4H-SiC in P6_3mc, calcium on the silicon site (Ca_Si), 4H, Si(k) site, q = -2, defect concentration 1×10²⁰ cm⁻³, free-carrier scattering neglected, directionally averaged | r2SCAN + T-matrix and Boltzmann transport (remark: this method missed its lab check on dopants that give free carriers; the defect's scattering is probably a little low) | lattice thermal conductivity κL at 200 K: 308 W/m-K | lattice thermal conductivity κL at 400 K: 135 W/m-K | lattice thermal conductivity κL at 600 K: 92.0 W/m-K
bixbyite In2O3 in Ia-3, vacancy on In's site, C2-symmetric In site, charge -3, no free-carrier scattering, 1e20 defects/cm³ | PBEsol (partly with r2SCAN force constants) + T-matrix and Boltzmann transport (remark: the same calculation in r2SCAN missed its lab check on dopants that give free carriers; the defect's scattering is probably a little low; the change in the bonds probably reaches beyond the atoms calculated; a lower structure may have been missed; this charge state may not be the stable one) | lattice thermal conductivity κL at 200 K: 14.2 W/m-K | lattice thermal conductivity κL at 400 K: 7.45 W/m-K | lattice thermal conductivity κL at 600 K: 5.30 W/m-K
rock-salt MgO, platinum on the magnesium site (Pt_Mg), 1×10²⁰ cm⁻³ of defects in the +2 charge state, neglecting phonon-carrier scattering | HSE06 (partly with r2SCAN force constants) + T-matrix and Boltzmann transport (remark: the same calculation in r2SCAN missed its lab check on dopants that give free carriers; the defect's scattering is probably a little low) | lattice thermal conductivity κL at 200 K: 47.8 W/m-K | lattice thermal conductivity κL at 400 K: 28.6 W/m-K | lattice thermal conductivity κL at 600 K: 19.6 W/m-K
ZnInGaO4 in R3m, yttrium on the gallium site (Y_Ga), 1 × 10²⁰ neutral defects per cm³, ordered configuration, averaged over crystal directions | PBEsol (partly with r2SCAN force constants) + T-matrix and Boltzmann transport (remark: the same calculation in r2SCAN missed its lab check; the real, disordered material conducts heat much less well) | lattice thermal conductivity κL at 200 K: 35.3 W/m-K | lattice thermal conductivity κL at 400 K: 15.0 W/m-K | lattice thermal conductivity κL at 600 K: 9.53 W/m-K
cubic InAs in F-43m, zirconium on the indium site (Zr_In), 1×10²⁰ cm⁻³ of defects in the +1 charge state, neglecting phonon-carrier scattering | PBEsol (partly with r2SCAN force constants) + T-matrix and Boltzmann transport (remark: the same calculation in r2SCAN missed its lab check on dopants that give free carriers; the defect's scattering is probably a little low; the host's gap nearly or wholly closes in this functional) | lattice thermal conductivity κL at 200 K: 17.0 W/m-K | lattice thermal conductivity κL at 400 K: 9.36 W/m-K | lattice thermal conductivity κL at 600 K: 6.30 W/m-K
Si-I, niobium at a substitutional site (Nb_Si), 1 × 10^20 defects per cm^3, each with charge -1 and 2 unpaired electrons, no phonon scattering by free carriers | r2SCAN + T-matrix and Boltzmann transport (remark: this method missed its lab check on dopants that give free carriers; leaves out scattering by the defect's spin or reorientation) | lattice thermal conductivity κL at 200 K: 97.4 W/m-K | lattice thermal conductivity κL at 400 K: 55.2 W/m-K | lattice thermal conductivity κL at 600 K: 39.7 W/m-K
ZB InP, gold on the indium site (Au_In), 1×10²⁰ cm⁻³ of defects in the -2 charge state, neglecting phonon-carrier scattering | PBEsol (partly with r2SCAN force constants) + T-matrix and Boltzmann transport (remark: the same calculation in r2SCAN missed its lab check on dopants that give free carriers; the defect's scattering is probably a little low) | lattice thermal conductivity κL at 200 K: 26.8 W/m-K | lattice thermal conductivity κL at 400 K: 15.2 W/m-K | lattice thermal conductivity κL at 600 K: 10.4 W/m-K
zinc-blende GaAs, molybdenum on the gallium site (Mo_Ga), 1×10²⁰ cm⁻³ of defects in the -1 charge state, neglecting phonon-carrier scattering | r2SCAN + T-matrix and Boltzmann transport (remark: this method missed its lab check on dopants that give free carriers; the defect's scattering is probably a little low; the change in the bonds probably reaches beyond the atoms calculated) | lattice thermal conductivity κL at 200 K: 53.7 W/m-K | lattice thermal conductivity κL at 400 K: 26.6 W/m-K | lattice thermal conductivity κL at 600 K: 17.3 W/m-K
β-Si3N4 in P6_3/m, vacancy on the N sublattice, orientation-averaged, defect conc. 1E20/cm3, N site (Wyckoff 6h), net charge +1, excl. carrier scattering of phonons | HSE06 (partly with r2SCAN force constants) + T-matrix and Boltzmann transport (remark: the same calculation in r2SCAN missed its lab check on dopants that give free carriers; the defect's scattering is probably a little low; this method makes the pure crystal's conductivity far too high; a lower structure may have been missed; this charge state may not be the stable one) | lattice thermal conductivity κL at 200 K: 111 W/m-K | lattice thermal conductivity κL at 400 K: 67.6 W/m-K | lattice thermal conductivity κL at 600 K: 49.3 W/m-K
wurtzite GaN in P63mc, Ca on Ga's site, charge -1, no free-carrier scattering, 1e20 defects/cm³, averaged over directions | HSE06 (partly with r2SCAN force constants) + T-matrix and Boltzmann transport (remark: the same calculation in r2SCAN missed its lab check on dopants that give free carriers; the defect's scattering is probably a little low) | lattice thermal conductivity κL at 200 K: 194 W/m-K | lattice thermal conductivity κL at 400 K: 107 W/m-K | lattice thermal conductivity κL at 600 K: 75.3 W/m-K
α-Al2O3, phosphorus on the aluminum site (P_Al), neutral defects, 1 × 10²⁰ cm⁻³, directionally averaged | r2SCAN + T-matrix and Boltzmann transport (remark: this method missed its lab check) | lattice thermal conductivity κL at 200 K: 54.4 W/m-K | lattice thermal conductivity κL at 400 K: 23.0 W/m-K | lattice thermal conductivity κL at 600 K: 15.4 W/m-K
corundum-type Ga2O3, orientationally averaged | PBEsol (partly with r2SCAN force constants) + Boltzmann transport (3- and 4-phonon and isotope scattering) (remark: not checked against measurements) | lattice thermal conductivity κL at 200 K: 26.3 W/m-K | lattice thermal conductivity κL at 300 K: 15.3 W/m-K | lattice thermal conductivity κL at 400 K: 10.9 W/m-K | lattice thermal conductivity κL at 600 K: 7.04 W/m-K [experiment: Ga2O3 (β, C2/m): thermal conductivity = 21 W/(m K)]